DFT results

Ag2PtSc8 [C2/m, #12] by r2SCAN meta-GGA => intraband plasma frequency 1.27 eV, root-mean-square Fermi velocity 1.80 ×10⁵ m/s, ρ_0 × λ 58.3 ×10⁻¹⁶ Ω m², lowest plasma frequency ω_p 0.94 eV, highest plasma frequency ω_p in any direction 1.46 eV, ρλ product along the best axis 42.4 ×10⁻¹⁶ Ω m²
Zn9Zr2Ca [R-3m, #166] by r2SCAN meta-GGA => intraband plasma frequency 4.06 eV, root-mean-square Fermi velocity 5.04 ×10⁵ m/s, ρ_0 × λ 16.0 ×10⁻¹⁶ Ω m², lowest plasma frequency ω_p 3.97 eV, highest plasma frequency ω_p in any direction 4.11 eV, ρλ product along the best axis 15.7 ×10⁻¹⁶ Ω m²
Rh2HfSn [I4/mmm] by r2SCAN meta-GGA => intraband plasma frequency 2.84 eV, root-mean-square Fermi velocity 4.19 ×10⁵ m/s, ρ_0 × λ 28.0 ×10⁻¹⁶ Ω m², lowest plasma frequency ω_p 2.03 eV, highest plasma frequency ω_p in any direction 3.99 eV, ρλ product along the best axis 16.8 ×10⁻¹⁶ Ω m²
Co5Pt4 [I4/mmm] by r2SCAN meta-GGA => intraband plasma frequency 5.55 eV, root-mean-square Fermi velocity 4.48 ×10⁵ m/s, ρ_0 × λ 10.2 ×10⁻¹⁶ Ω m², lowest plasma frequency ω_p 5.41 eV, highest plasma frequency ω_p in any direction 5.82 eV, ρλ product along the best axis 8.09 ×10⁻¹⁶ Ω m²
GaPtPd [Pnma, #62] by r2SCAN meta-GGA => intraband plasma frequency 4.61 eV, root-mean-square Fermi velocity 5.33 ×10⁵ m/s, ρ_0 × λ 13.5 ×10⁻¹⁶ Ω m², lowest plasma frequency ω_p 3.81 eV, highest plasma frequency ω_p in any direction 5.11 eV, ρλ product along the best axis 11.8 ×10⁻¹⁶ Ω m²
Au2Pd8Te [Immm, #71] by r2SCAN meta-GGA => intraband plasma frequency 3.96 eV, root-mean-square Fermi velocity 4.70 ×10⁵ m/s, ρ_0 × λ 16.1 ×10⁻¹⁶ Ω m², lowest plasma frequency ω_p 3.46 eV, highest plasma frequency ω_p in any direction 4.27 eV, ρλ product along the best axis 15.3 ×10⁻¹⁶ Ω m²
Rh4Ge3As [Pm, #6] by r2SCAN meta-GGA => intraband plasma frequency 3.43 eV, root-mean-square Fermi velocity 4.90 ×10⁵ m/s, ρ_0 × λ 23.0 ×10⁻¹⁶ Ω m², lowest plasma frequency ω_p 1.72 eV, highest plasma frequency ω_p in any direction 5.11 eV, ρλ product along the best axis 11.3 ×10⁻¹⁶ Ω m²
Ag2CaGe2 [I4/mmm, #139] by r2SCAN meta-GGA => intraband plasma frequency 5.44 eV, root-mean-square Fermi velocity 9.29 ×10⁵ m/s, ρ_0 × λ 15.7 ×10⁻¹⁶ Ω m², lowest plasma frequency ω_p 4.96 eV, highest plasma frequency ω_p in any direction 6.30 eV, ρλ product along the best axis 12.0 ×10⁻¹⁶ Ω m²
Ba3Pd4Ag2 [C2/m] by r2SCAN meta-GGA => intraband plasma frequency 3.46 eV, root-mean-square Fermi velocity 5.74 ×10⁵ m/s, ρ_0 × λ 24.6 ×10⁻¹⁶ Ω m², lowest plasma frequency ω_p 2.42 eV, highest plasma frequency ω_p in any direction 4.20 eV, ρλ product along the best axis 17.3 ×10⁻¹⁶ Ω m²
GaAg2Ca2 [C2/m, #12] by r2SCAN meta-GGA => intraband plasma frequency 3.42 eV, root-mean-square Fermi velocity 4.27 ×10⁵ m/s, ρ_0 × λ 19.6 ×10⁻¹⁶ Ω m², lowest plasma frequency ω_p 2.54 eV, highest plasma frequency ω_p in any direction 3.90 eV, ρλ product along the best axis 16.0 ×10⁻¹⁶ Ω m²
Pd5BiTe [P4/mmm] by r2SCAN meta-GGA => intraband plasma frequency 4.79 eV, root-mean-square Fermi velocity 5.01 ×10⁵ m/s, ρ_0 × λ 11.7 ×10⁻¹⁶ Ω m², lowest plasma frequency ω_p 4.22 eV, highest plasma frequency ω_p in any direction 5.06 eV, ρλ product along the best axis 10.3 ×10⁻¹⁶ Ω m²
Pd14MgSb [P4/mmm, #123] by r2SCAN meta-GGA => intraband plasma frequency 3.79 eV, root-mean-square Fermi velocity 2.81 ×10⁵ m/s, ρ_0 × λ 11.0 ×10⁻¹⁶ Ω m², lowest plasma frequency ω_p 3.48 eV, highest plasma frequency ω_p in any direction 3.93 eV, ρλ product along the best axis 10.5 ×10⁻¹⁶ Ω m²